Computed values

At the SOGGA11 level, IrCoCuAl in No. 216 shows a DOS near E$_F$ (about ±0.2 eV) of 1.145 states/eV per atom, an average v$_F$ of 2.460 10⁵ m/s, a spin polarization ratio near the Fermi energy of -65.88 %, a Hill shear modulus of 67.77 GPa, a Young's modulus (Voigt–Reuss–Hill average) of 181.3 GPa and a second-order elastic constant C$_{11}$ of 223.8 GPa.

At the HSE06 hybrid DFT level, ordered Cu$_3$In$_{0.5}$Ga$_{0.5}$ in No. 187 shows a DOS near E$_F$ (about ±0.2 eV) of 0.248 states/eV per atom.

According to RPA@r2SCAN, KGaAsH in P3m1 has a heat of formation of -0.48 eV per atom.

At the Stillinger-Weber (force field) level, HgZn$_2$SSe$_2$ in No. 156 shows a second-order elastic constant C$_{44}$ of 26.55 GPa, a ν$_{VRH}$ of 0.327, a speed of sound (longitudinal, polycrystalline) of 4.098 km s⁻¹, a polycrystalline transverse sound velocity of 2.079 km s⁻¹ and a Debye temperature from elastic constants of 242.3 K.

At the HSE06 hybrid DFT level, ordered Hg$_{0.5}$Zn$_{0.5}$S$_{0.5}$Se$_{0.5}$ in No. 186 shows a calculated smallest valence-to-conduction band gap at the same k-point of 1.198 eV.

At the r2SCAN+D4 level, ordered Cd$_{0.75}$Zn$_{0.25}$Te in No. 160 (remark: doubtful) shows a direction-averaged optical dielectric constant of 7.664 and a mean long-wavelength refractive index of 2.768.

At the DFT (PBEsol) level, ordered CaCdSi$_{0.25}$Ge$_{0.75}$ in No. 107 (remark: without LO-TO splitting) shows an ω$_{max}$(Γ) of 232 cm⁻¹.

According to r2SCAN meta-GGA, ScInAlN$_3$ in No. 156 (under 4 GPa) has a unit cell dimension a of 3.111 Å, a length of lattice vector c of 7.601 Å, a density ρ of 5.964 g/cc, a ⟨d$_{NN}$⟩ of 2.165 Å, a smallest first-neighbour distance of indium of 2.264 Å and a distance from indium to the furthest atom in its first coordination sphere of 2.298 Å.

According to PBEsol+DMFT, AgNiP in No. 139 has a highest long-lived on-site d-electron moment in the paramagnetic (PM) phase of 0.104 μB, a largest instantaneous d-shell moment m$_{inst}$ of 0.968 μB and a quasi-particle mass in units of the bare band mass of 1.231.

At the GAM level, ordered Hg$_{0.8}$Cd$_{0.2}$Se$_{0.2}$Te$_{0.8}$ in No. 160 (remark: without LO-TO splitting) shows an ω$_{max}$(Γ) of 135 cm⁻¹.

According to r2SCAN meta-GGA, SnB$_2$TiO$_6$ in No. 148 has a calculated E$_g$ of 2.18 eV.

At the rVV10 level, Sb$_4$S$_5$ in No. 4 (under 1 GPa) shows a lowest ω$_{opt}$(Γ) (< 0 if imaginary) of 27.48 cm⁻¹.

According to rMS-RPBEl, AuAs in No. 164 has a DOS near E$_F$ (about ±0.2 eV) of 0.371 states/eV per atom.

At the r2SCAN meta-GGA level, ordered Rb$_{0.5}$Cs$_{0.25}$K$_{0.25}$AgS in No. 12 ((100) plane strained biaxially by +2%) shows a lowest ω$_{opt}$(Γ) (< 0 if imaginary) of 46.66 cm⁻¹.

At the DFT (PBEsol) level, HfGeO$_4$ in No. 31 (in the unit cell of HfZrO$_4$) shows a calculated E$_g$ of 1.27 eV.

According to TPSSh, stannite Cu$_2$CdSnSe$_4$ in No. 121 has a calculated smallest valence-to-conduction band gap at the same k-point of 0.325 eV. In the lab, it shows a band gap of 0.94 eV (stannite, 300 K, direct, average or recommended value).

At the DFT (PBEsol) level, NiGe in No. 129 ((110) plane strained biaxially by -1.5%) shows a DOS near E$_F$ (about ±0.2 eV) of 0.325 states/eV per atom, an average v$_F$ of 5.750 10⁵ m/s, a strain-induced change in total energy of 7.145 meV/atom and an average in-plane stress (tensile positive) of -6.069 GPa.

At the DFT (PBEsol) level, Ta$_2$WAl$_3$ in No. 166 shows a bulk modulus B$_0$ of 188 GPa.

According to PET-OMAD-S (machine-learned potential), Ta$_3$Au in No. 65 has a heat of formation of -0.06 eV per atom.

At the HLE17 level, Rb$_2$Na$_2$HgP$_2$ in No. 166 shows a calculated smallest valence-to-conduction band gap at the same k-point of 1.651 eV.

At the r2SCAN0 level, SnHg$_2$ZnTe$_4$ in No. 25 shows an average volume per atom of 35.2 Å3/atom.

According to r2SCAN meta-GGA, WGeSi in I4mm has a phonon-induced electrical resistivity parallel to the basal plane at 300 K of 17.68 micro-ohm cm, a phonon-induced electrical resistivity in the c direction at 300 K of 11.42 micro-ohm cm, a total EPC strength λ of 0.102 and an average distance an electron travels between collisions at 300 K of 34.99 nm.

According to AM05, SnGeSi3 in R3m has a DOS near E$_F$ (about ±0.2 eV) of 0.070 states/eV per atom.

At the MACE-MPA-0+D3(BJ) (machine-learned potential) level, InAsS3 in Cmc21 shows a heat of formation of -0.44 eV per atom.